Computed values

r²SCAN on r²SCAN+rVV10 geometries gives 2H-MoSe2 (P63/mmc) with V on 12.5% of the Mo sites (2.0×10²¹ cm⁻³) (bulk layered crystal, periodic array of neutral dopants, at the undoped r2SCAN+rVV10 lattice, no spin-orbit coupling) (remark: not checked against measurements) a shift on doping of the lowest level into which the conduction band edge splits (minority spin) of 0.100 eV, a spectral weight of the lowest level into which the conduction band edge splits (minority spin) of 82 %, a shift on doping of the second-lowest level into which the conduction band edge splits (minority spin) of 0.216 eV and a spectral weight of the second-lowest level into which the conduction band edge splits (minority spin) of 13 %.
r²SCAN gives Te-doped 4H-SiC (P6₃mc, 1.0×10²¹ cm⁻³, 2.08% of Si sites substituted) (neutral dopants periodically arranged on hexagonal sites (4 C neighbors, symmetry 3m), undoped lattice constants from r2SCAN, SOC omitted) (remark: not checked against measurements; another form is close in energy, and other methods may prefer it; the conduction band edge is ill-defined) a shift on doping of the lowest level into which the conduction band edge splits of -1.088 eV, a spectral weight of the lowest level into which the conduction band edge splits of 11 %, a shift on doping of the second-lowest level into which the conduction band edge splits of -0.055 eV, a spectral weight of the second-lowest level into which the conduction band edge splits of 64 %, a shift on doping of the third-lowest level into which the conduction band edge splits of 0.039 eV and a spectral weight of the third-lowest level into which the conduction band edge splits of 18 %.
r²SCAN predicts that InP (space group F-43m) doped with 7.3×10²⁰ cm⁻³ C occupying 3.7% of the In sublattice (periodic array of neutral dopants, at the undoped r2SCAN+rVV10 lattice, site symmetry 3m, no spin-orbit coupling) (remark: not checked against measurements; another form is close in energy, and other methods may prefer it; the conduction band edge is ill-defined) has a shift on doping of the lowest level into which the conduction band edge splits (minority spin) of -0.393 eV, a spectral weight of the lowest level into which the conduction band edge splits (minority spin) of 40 %, a shift on doping of the second-lowest level into which the conduction band edge splits (minority spin) of 0.074 eV, a spectral weight of the second-lowest level into which the conduction band edge splits (minority spin) of 20 %, a shift on doping of the third-lowest level into which the conduction band edge splits (minority spin) of 0.430 eV and a spectral weight of the third-lowest level into which the conduction band edge splits (minority spin) of 32 %.
LAK on r²SCAN geometries predicts that GaAs (F-43m) with C on 1.56% of the Ga sites (3.4×10²⁰ cm⁻³) (periodic array of neutral dopants, at the undoped r2SCAN lattice, no spin-orbit coupling) (remark: not checked against measurements; the conduction band edge is ill-defined) has a shift on doping of the lowest level into which the conduction band edge splits of -0.769 eV, a spectral weight of the lowest level into which the conduction band edge splits of 19 %, a shift on doping of the second-lowest level into which the conduction band edge splits of 0.086 eV and a spectral weight of the second-lowest level into which the conduction band edge splits of 74 %.
LAK on r²SCAN geometries predicts that SiGe (space group F-43m) doped with 8.7×10²⁰ cm⁻³ Bi occupying 3.7% of the Si sublattice (non-SOC calculation, ordered alloy host at its undoped r2SCAN lattice constants, periodic neutral impurity array) (remark: not checked against measurements) has a shift on doping of the lowest level into which the conduction band edge splits of -0.082 eV, a spectral weight of the lowest level into which the conduction band edge splits of 89 %, a shift on doping of the second-lowest level into which the conduction band edge splits of 0.310 eV and a spectral weight of the second-lowest level into which the conduction band edge splits of 9 %.
HSE06 on r²SCAN geometries gives cubic SiC (3C, F-43m) with 6.25% of the carbon atoms replaced by antimony (3.0×10²¹ cm⁻³) (without spin-orbit coupling, periodic arrangement of neutral dopant atoms, undoped bulk r2SCAN cell dimensions) (remark: not checked against measurements) a shift on doping of the lowest level into which the conduction band edge splits of -1.206 eV, a spectral weight of the lowest level into which the conduction band edge splits of 30 %, a shift on doping of the second-lowest level into which the conduction band edge splits of 0.093 eV and a spectral weight of the second-lowest level into which the conduction band edge splits of 66 %.
r²SCAN gives SiGe:Bi (F-43m, [Bi] = 1.5×10²¹ cm⁻³, 6.25% of the Si sublattice) (non-SOC calculation, ordered alloy host at its undoped r2SCAN lattice constants, periodic neutral impurity array) (remark: not checked against measurements) a shift on doping of the lowest level into which the conduction band edge splits of -0.137 eV, a spectral weight of the lowest level into which the conduction band edge splits of 87 %, a shift on doping of the second-lowest level into which the conduction band edge splits of 0.345 eV and a spectral weight of the second-lowest level into which the conduction band edge splits of 9 %.
HSE06 on r²SCAN geometries gives InAs (space group F-43m) doped with 5.6×10²⁰ cm⁻³ O occupying 3.12% of the As sublattice (non-SOC calculation, ordered array of charge-neutral dopants, undoped r2SCAN+rVV10 cell parameters) (remark: not checked against measurements; its carriers are neither clearly free nor bound; the conduction band edge is ill-defined) a shift on doping of the lowest level into which the conduction band edge splits of -0.567 eV, a spectral weight of the lowest level into which the conduction band edge splits of 68 %, a shift on doping of the second-lowest level into which the conduction band edge splits of 0.762 eV and a spectral weight of the second-lowest level into which the conduction band edge splits of 25 %.